Computed values

According to r²SCAN+rVV10, Sr2La4P3O2 in No. 139 has a mean atoms-in-molecules (AIM) charge on Sr of 1.46 e, a mean atoms-in-molecules (AIM) charge on La of 1.48 e, a mean atoms-in-molecules (AIM) charge on P of -1.99 e and a mean atoms-in-molecules (AIM) charge on O of -1.44 e.